Calculated properties

crystal, functional, remark, energy of the substitutional Hf above the most stable state of Hf there [eV], energy of the pair of substitutional Hf and a vacancy on Ir sites above the most stable state of Hf there [eV]
Hf diffusion in bulk Ir, PBEsol, the same calculation in r2SCAN missed its lab check, 0.00, 1.75